- KNaTi2O5 (space group Cm): hybrid DFT (HSE06) calculated E_g^dir 5.11 eV
- orthorhombic Li2IBr (space group No. 26): hybrid DFT (HSE06) calculated E_g^dir 5.48 eV
- Hg2PCl2 (space group C2/m): hybrid DFT (HSE06) calculated E_g^dir 3.21 eV
- Na4SiO4 (space group Fddd): hybrid DFT (HSE06) calculated E_g^dir 4.75 eV